{"compound": "tetragonal AlGaAs2(100) [zincblende (110)] deposited on cubic TlCl(100)", "method": "r2SCAN+rVV10 with HSE06 band edges", "valence offset (film less substrate) [eV]": 0.319, "conduction offset (film less substrate) [eV]": -0.196}
{"compound": "Pm-3m CsPbBr3(100) on P63mc AlN(10-10)", "method": "r2SCAN+rVV10 with HSE06 band edges", "valence offset (film less substrate) [eV]": 1.67, "conduction offset (film less substrate) [eV]": -2.95}
{"compound": "cubic Lu2O3(110) deposited on rhombohedral Ga7Te10(01-12)", "method": "r2SCAN+rVV10 with HSE06 band edges", "valence offset (film less substrate) [eV]": -2.29, "conduction offset (film less substrate) [eV]": 1.94}
{"compound": "cubic Si(110) deposited on tetragonal CuAlSe2(110)", "method": "r2SCAN+rVV10 with HSE06 band edges", "valence offset (film less substrate) [eV]": 0.671, "conduction offset (film less substrate) [eV]": -0.523}
{"compound": "orthorhombic Ba5Sb4(100) deposited on cubic SrTiO3(100)", "method": "r2SCAN+rVV10 with HSE06 band edges", "valence offset (film less substrate) [eV]": 3.19, "conduction offset (film less substrate) [eV]": 0.564}
{"compound": "hexagonal Na3P(10-10) deposited on tetragonal SnO2(101)", "method": "r2SCAN+rVV10 with HSE06 band edges", "valence offset (film less substrate) [eV]": 2.99, "conduction offset (film less substrate) [eV]": 1.30}
{"compound": "trigonal BaZnO2(01-12) deposited on cubic InP(100), coincidence cell 2", "method": "r2SCAN+rVV10 with HSE06 band edges", "valence offset (film less substrate) [eV]": -1.66, "conduction offset (film less substrate) [eV]": 0.935}
{"compound": "Pnma P2O5(100) on Fm-3m CdO(100)", "method": "r2SCAN+rVV10 with HSE06 band edges", "valence offset (film less substrate) [eV]": -5.41, "conduction offset (film less substrate) [eV]": 1.32}
{"compound": "trigonal SrSb2O6(10-12) deposited on orthorhombic GeAsSe(001)", "method": "r2SCAN+rVV10 with HSE06 band edges", "valence offset (film less substrate) [eV]": -2.29, "conduction offset (film less substrate) [eV]": 0.287}
{"compound": "I4/mmm RbAgO(100) on Fd-3m Si(111), fit 2", "method": "r2SCAN+rVV10 with HSE06 band edges", "valence offset (film less substrate) [eV]": -0.606, "conduction offset (film less substrate) [eV]": 1.16}
{"compound": "I4/mmm Ca2ZnN2(001) on P-421m AgYTe2(001)", "method": "r2SCAN+rVV10 with HSE06 band edges", "valence offset (film less substrate) [eV]": 0.112, "conduction offset (film less substrate) [eV]": 0.274}
{"compound": "orthorhombic PbO(100) deposited on hexagonal AgCoO2(0001)", "method": "r2SCAN+rVV10 with HSE06 band edges", "valence offset (film less substrate) [eV]": -1.42, "conduction offset (film less substrate) [eV]": -1.32}
{"compound": "monoclinic BiVO4(010) deposited on rhombohedral Sb2Te3(0001)", "method": "r2SCAN+rVV10 with HSE06 band edges", "valence offset (film less substrate) [eV]": -2.76, "conduction offset (film less substrate) [eV]": 0.171}
{"compound": "orthorhombic Ag2SeO4(011) deposited on cubic InP(110)", "method": "r2SCAN+rVV10 with HSE06 band edges", "valence offset (film less substrate) [eV]": -1.46, "conduction offset (film less substrate) [eV]": -0.810}
{"compound": "Fm-3m ScN(100) on Fm-3m SnF3(100)", "method": "r2SCAN+rVV10 with HSE06 band edges", "valence offset (film less substrate) [eV]": 2.40, "conduction offset (film less substrate) [eV]": -0.646}
{"compound": "rhombohedral RbLuS2(0001) deposited on monoclinic Cu2SiSe3(010)", "method": "r2SCAN+rVV10 with HSE06 band edges", "valence offset (film less substrate) [eV]": 0.554, "conduction offset (film less substrate) [eV]": 2.37}